| compound | system | theory | remark | harmonic Gibbs free energy of adsorption at 10 Pa and 200 °C [eV] | harmonic Gibbs free energy of adsorption at 10 Pa and 300 °C [eV] | harmonic Gibbs free energy of adsorption at 10 Pa and 400 °C [eV] |
|---|---|---|---|---|---|---|
| adsorbed SiBr2 on Si-terminated tetragonal MoSi2(112) | - | rev-vdW-DF2 | this method missed its lab check on binding energies | -0.86 | -0.60 | -0.33 |
| Cl(ads) on HfSi(210) (Si termination, cell axes b < c < a) | - | RPBE//rev-vdW-DF2 | the same calculation in rev-vdW-DF2 missed its lab check on binding energies | -2.69 | -2.49 | -2.29 |
| BH2OH on Mo(111) | - | r²SCAN+rVV10//rev-vdW-DF2 | the same calculation in rev-vdW-DF2 missed its lab check on binding energies | -0.96 | -0.70 | -0.44 |
| CH3CH(CH3)CH2CH(CH3)CH3 on Ru(0001) | - | optB88-vdW//rev-vdW-DF2 | the same calculation in rev-vdW-DF2 missed its lab check on binding energies | 0.27 | 0.52 | 0.77 |
| HCl* on Si/Ti-terminated Ti5Si3(0001) | - | rev-vdW-DF2 | this method missed its lab check on binding energies; the program warned about an electronic state | 0.53 | 0.72 | 0.92 |
| surface-bound Al(C2H5)Cl2 on aluminum-terminated Al3Ta(110) | - | RPBE//rev-vdW-DF2 | the same calculation in rev-vdW-DF2 missed its lab check on binding energies | 0.30 | 0.57 | 0.85 |
| WOI on W(110) | - | optB88-vdW//rev-vdW-DF2 | the same calculation in rev-vdW-DF2 missed its lab check on binding energies | -5.30 | -4.99 | -4.69 |
| CH4* on Al/Co-terminated CoAl(110) | - | r²SCAN+rVV10//rev-vdW-DF2 | the same calculation in rev-vdW-DF2 missed its lab check on binding energies; the slab's lower magnetic state isn't used | 0.67 | 0.82 | 0.97 |
| SiH2Cl2 adsorbed on Si-terminated Mo5Si3(110) | - | r²SCAN+rVV10//rev-vdW-DF2 | the same calculation in rev-vdW-DF2 missed its lab check on binding energies | -0.27 | -0.02 | 0.23 |
| SiH2I2 adsorbed on Si-terminated PtSi(011) (axes b < a < c) | - | optB88-vdW//rev-vdW-DF2 | the same calculation in rev-vdW-DF2 missed its lab check on binding energies | 0.62 | 0.87 | 1.12 |
| H2O on Rh(211) | - | rev-vdW-DF2 | this method missed its lab check on binding energies | 0.38 | 0.58 | 0.78 |
| AlH2F on Al-terminated γ-TiAl(110) | - | optB88-vdW//rev-vdW-DF2 | the same calculation in rev-vdW-DF2 missed its lab check on binding energies; a bond is so stretched that an adsorbate may be little more than its pieces | -0.63 | -0.38 | -0.13 |
| surface-bound HF on silicon-terminated NiSi2(111) | - | rev-vdW-DF2 | this method missed its lab check on binding energies | 0.72 | 0.90 | 1.08 |
| AlI adsorbed on Al/Sc-terminated Al3Sc(111) | - | rev-vdW-DF2 | this method missed its lab check on binding energies | -0.89 | -0.64 | -0.40 |
| surface-bound MoOBr3 on silicon-terminated Mo3Si(110) | - | optB88-vdW//rev-vdW-DF2 | the same calculation in rev-vdW-DF2 missed its lab check on binding energies; some starts fell apart, so it may be short-lived | -1.95 | -1.63 | -1.32 |
| CH3CN on Ir(111) | - | r²SCAN+rVV10//rev-vdW-DF2 | the same calculation in rev-vdW-DF2 missed its lab check on binding energies | -0.33 | -0.07 | 0.19 |
| SiI2/NiSi(010) (Ni/Si-terminated, axis convention b < a < c) | - | r²SCAN+rVV10//rev-vdW-DF2 | the same calculation in rev-vdW-DF2 missed its lab check on binding energies | -2.22 | -1.95 | -1.68 |
| RhCl(PF3)2* on Al/Rh-terminated RhAl(110) | - | optB88-vdW//rev-vdW-DF2 | the same calculation in rev-vdW-DF2 missed its lab check on binding energies; some starts fell apart, so it may be short-lived | -1.76 | -1.48 | -1.21 |
| CO/ε-TaN(10-11) (N-terminated surface) | - | rev-vdW-DF2 | this method missed its lab check on binding energies | -0.72 | -0.46 | -0.21 |
| CH3CH(OH)CH2NCH2/δ-Ni2Si(100) (Ni-terminated, axes b < a < c) | - | RPBE//rev-vdW-DF2 | the same calculation in rev-vdW-DF2 missed its lab check on binding energies | 0.67 | 0.95 | 1.22 |
| Hacac adsorbed on Al-terminated RuAl(100) | Hacac: acetylacetone (enol) | r²SCAN+rVV10//rev-vdW-DF2 | the same calculation in rev-vdW-DF2 missed its lab check on binding energies; some starts fell apart, so it may be short-lived | -1.12 | -0.81 | -0.50 |
| CH3NHCHCH2* on Co/Si-terminated CoSi(100) | - | RPBE//rev-vdW-DF2 | the same calculation in rev-vdW-DF2 missed its lab check on binding energies | 0.74 | 1.03 | 1.31 |
| RhCl3 on Si-terminated MnP-type RhSi(011), axes b < a < c | - | optB88-vdW//rev-vdW-DF2 | the same calculation in rev-vdW-DF2 missed its lab check on binding energies; some starts fell apart, so it may be short-lived | -3.40 | -3.11 | -2.83 |
| adsorbed CH3F on β-phase Mo2N(001) with a mixed Mo–N termination | - | rev-vdW-DF2 | this method missed its lab check on binding energies | 0.60 | 0.81 | 1.02 |
| adsorbed AlCp(N(CH3)2)2 on the Al–Ir-terminated (110) surface of IrAl | - | rev-vdW-DF2 | this method missed its lab check on binding energies | -1.92 | -1.56 | -1.21 |
| ScBr3 on (010)-oriented ScSi with a mixed Sc/Si terminating layer (crystal axes chosen so that c < a < b) | - | r²SCAN+rVV10//rev-vdW-DF2 | the same calculation in rev-vdW-DF2 missed its lab check on binding energies; the program warned about an electronic state | -2.88 | -2.60 | -2.33 |
| TiI4 adsorbed on the silicon-terminated (021) face of the C49 polymorph of TiSi2 (a axis shortest, b axis longest) | - | r²SCAN+rVV10//rev-vdW-DF2 | the same calculation in rev-vdW-DF2 missed its lab check on binding energies; the surface itself rearranges | -0.63 | -0.35 | -0.07 |
| surface-bound SiI4 on silicon-terminated TaSi2(10-12) | - | r²SCAN+rVV10//rev-vdW-DF2 | the same calculation in rev-vdW-DF2 missed its lab check on binding energies; some starts fell apart, so it may be short-lived | 0.56 | 0.82 | 1.08 |